Calculated properties

SnBaRb2I6 (R3, No. 146); rev-vdW-DF2; formation energy per atom: -1.56 eV per atom
C2I4S2 (P21/c, No. 14); HSE06+D3(BJ); lowest q = 0 optical phonon frequency ν_opt (minus sign if imaginary): 12.57 cm-1
Zn5Hg2MgSe8 (P3m1, No. 156); HSE; calculated Eg (direct): 1.105 eV
AgNb2C (R-3m, No. 166); r²SCAN; mean atomic volume: 15.2 Å³ per atom